First-principles data

* amorphous InGaZnO₄ with a low mass density of 5.24 g cm⁻³, Zn atom (bonded to 4 O; to 5 O without the defect; 2.55 Å from the defect) at an O vacancy holding one H (charge -1; as H on metal; the missing O was bonded to 2 In and 1 Zn; nearest metals In at 1.6 Å, In at 1.8 Å, Zn at 2.2 Å, Zn at 2.6 Å and In at 3.4 Å): HSE06 on r²SCAN geometries (remark: such values missed their lab check; a learned potential made the glass; metals trap two of the electrons, and in HSE06 such forms are almost never as stable as charge +1) ⁶⁷Zn NQCC (C_Q) -22.1 MHz
* amorphous InGaZnO_x (In/Ga/Zn molar ratio 1/3/6), Zn atom (bonded to 4 O at 1.92 to 2.15 Å), defect-free, quenched sample 4: r²SCAN (remark: such values missed their lab check; a learned potential made the glass) ⁶⁷Zn NQCC (C_Q) 25.0 MHz, η (EFG) 0.67
* a-InZnO (In:Zn = 1:3), Zn atom (bonded to 4 O; 3.17 Å from the defect) at an O vacancy (charge +2; the missing O was bonded to 2 In and 2 Zn; nearest metals In at 1.6 Å, Zn at 2.8 Å, In at 2.8 Å, Zn at 3.2 Å and Zn at 3.2 Å): LAK on r²SCAN geometries (remark: such values missed their lab check; a learned potential made the glass; includes a lasting rearrangement of the glass) ⁶⁷Zn NQCC (C_Q) 28.8 MHz
* a-InZnO (In:Zn = 1:1), Zn atom (bonded to 4 O; 3.55 Å from the defect) at interstitial H (charge +1; as a hydroxyl; nearest metals Zn at 2.4 Å, In at 2.5 Å, Zn at 2.6 Å, In at 2.6 Å and In at 2.7 Å): LAK on r²SCAN geometries (remark: such values missed their lab check; a learned potential made the glass) ⁶⁷Zn NQCC (C_Q) -14.8 MHz
* amorphous InGaZnO_x (In/Ga/Zn molar ratio 2/3/1), Zn atom (bonded to 5 O at 1.99 to 2.22 Å), defect-free, quenched sample 2: LAK on r²SCAN geometries (remark: such values missed their lab check; a learned potential made the glass) ⁶⁷Zn NQCC (C_Q) 27.9 MHz
* amorphous InGaZnO_x (In/Ga/Zn molar ratio 2/1/1), Zn atom (bonded to 3 O at 1.87 to 2.03 Å), defect-free, quenched sample 2: HSE06 on r²SCAN geometries (remark: such values missed their lab check; a learned potential made the glass) ⁶⁷Zn NQCC (C_Q) 47.9 MHz
* a-GaZnO (Ga:Zn = 1:2), Zn atom (bonded to 3 O and 1 H; to 4 O without the defect; 1.76 Å from the defect) at an O vacancy holding one H (charge -1; as H on metal; the missing O was bonded to 1 Ga and 3 Zn; nearest metals Zn at 1.5 Å, Zn at 1.6 Å, Zn at 1.8 Å, Zn at 2.0 Å and Zn at 3.3 Å): HSE06 on r²SCAN geometries (remark: such values missed their lab check; a learned potential made the glass; metals trap two of the electrons, and in HSE06 such forms are almost never as stable as charge +1) ⁶⁷Zn NQCC (C_Q) -25.1 MHz
* amorphous InGaZnO_x (In/Ga/Zn molar ratio 5/1/3), Zn atom (bonded to 5 O; 3.75 Å from the defect) at an O vacancy (charge +2; the missing O was bonded to 3 In; nearest metals In at 2.3 Å, In at 2.6 Å, In at 2.6 Å, Zn at 2.9 Å and In at 2.9 Å): HSE06 on r²SCAN geometries (remark: such values missed their lab check; a learned potential made the glass) ⁶⁷Zn NQCC (C_Q) 15.8 MHz
* amorphous In-Ga-Zn oxide (In:Ga:Zn = 4:2:3), Zn atom (bonded to 4 O at 1.86 to 2.13 Å), defect-free, quenched sample 6: r²SCAN (remark: such values missed their lab check; a learned potential made the glass) ⁶⁷Zn NQCC (C_Q) 30.4 MHz, η (EFG) 0.47
* a-InZnO (In:Zn = 5:1), Zn atom (bonded to 4 O at 1.89 to 2.01 Å), defect-free, quenched sample 2: HSE06 on r²SCAN geometries (remark: such values missed their lab check; a learned potential made the glass) ⁶⁷Zn NQCC (C_Q) -15.3 MHz
* a-GaZnO (Ga:Zn = 2:1), Zn atom (bonded to 4 O; 3.81 Å from the defect) at an O vacancy holding two H (charge 0; as two H on metals; the missing O was bonded to 3 Ga; nearest metals Ga at 1.6 Å, Ga at 2.2 Å, Ga at 3.1 Å, Zn at 3.2 Å and Ga at 3.3 Å): HSE06 on r²SCAN geometries (remark: such values missed their lab check; a learned potential made the glass) ⁶⁷Zn NQCC (C_Q) 22.1 MHz
* amorphous InGaZnO_x (In/Ga/Zn molar ratio 5/1/6), Zn atom (bonded to 4 O; 3.98 Å from the defect) at interstitial H (charge +1; as a hydroxyl; nearest metals Zn at 2.5 Å, Zn at 2.6 Å, In at 2.7 Å, In at 3.0 Å and Zn at 3.3 Å): HSE06 on r²SCAN geometries (remark: such values missed their lab check; a learned potential made the glass) ⁶⁷Zn NQCC (C_Q) -19.0 MHz
* a-GaZnO (Ga:Zn = 1:5), Zn atom (bonded to 4 O; 3.60 Å from the defect) at an O vacancy (charge 0; the missing O was bonded to 4 Zn; nearest metals Zn at 1.5 Å, Zn at 1.6 Å, Zn at 2.3 Å, Zn at 2.4 Å and Zn at 3.6 Å): LAK on r²SCAN geometries (remark: such values missed their lab check; a learned potential made the glass; the sign means little, as η is near 1) ⁶⁷Zn NQCC (C_Q) 20.6 MHz
* amorphous In-Zn oxide (In:Zn = 1:2), Zn atom (bonded to 4 O at 1.99 to 2.04 Å), defect-free, quenched sample 1: r²SCAN with semicore states (remark: such values missed their lab check; a learned potential made the glass) ⁶⁷Zn NQCC (C_Q) -18.5 MHz
* amorphous InGaZnO_x (In/Ga/Zn molar ratio 3/1/2), Zn atom (bonded to 4 O at 1.93 to 2.02 Å), defect-free, quenched sample 4: r²SCAN with semicore states (remark: such values missed their lab check; a learned potential made the glass) ⁶⁷Zn NQCC (C_Q) 17.0 MHz
* a-GaZnO (Ga:Zn = 1:1), Zn atom (bonded to 5 O at 2.03 to 2.21 Å), defect-free, quenched sample 2: LAK on r²SCAN geometries (remark: such values missed their lab check; a learned potential made the glass) ⁶⁷Zn NQCC (C_Q) 13.4 MHz
* amorphous In-Ga-Zn oxide (In:Ga:Zn = 1:1:4), Zn atom (bonded to 4 O; 3.24 Å from the defect) at an O vacancy holding one H (charge +1; as H on metal; the missing O was bonded to 1 Ga and 2 Zn; nearest metals Ga at 1.7 Å, Zn at 1.9 Å, Zn at 2.9 Å, Ga at 3.4 Å and Zn at 3.4 Å): r²SCAN (remark: such values missed their lab check; a learned potential made the glass) ⁶⁷Zn NQCC (C_Q) 14.7 MHz, η (EFG) 0.86
* amorphous InGaZnO_x (In/Ga/Zn molar ratio 2/1/2), Zn atom (bonded to 4 O at 1.90 to 2.08 Å) (the lower in coupling of 2 such), defect-free, quenched sample 4: LAK on r²SCAN geometries (remark: such values missed their lab check; a learned potential made the glass; the sign means little, as η is near 1) ⁶⁷Zn NQCC (C_Q) 25.2 MHz
* amorphous InGaZnO_x (In/Ga/Zn molar ratio 1/1/2), Zn atom (bonded to 3 O at 1.92 to 2.08 Å), defect-free, quenched sample 2: HSE06 on r²SCAN geometries (remark: such values missed their lab check; a learned potential made the glass) ⁶⁷Zn NQCC (C_Q) 31.5 MHz
* amorphous In-Ga-Zn oxide (In:Ga:Zn = 3:1:1), Zn atom (bonded to 5 O; 3.69 Å from the defect) at an O vacancy holding one H (charge +1; as H on metal; the missing O was bonded to 2 In and 1 Zn; nearest metals In at 1.8 Å, Zn at 1.9 Å, In at 2.1 Å, In at 3.3 Å and Zn at 3.4 Å): HSE06 on r²SCAN geometries (remark: such values missed their lab check; a learned potential made the glass; includes a lasting rearrangement of the glass; the sign means little, as η is near 1) ⁶⁷Zn NQCC (C_Q) -13.5 MHz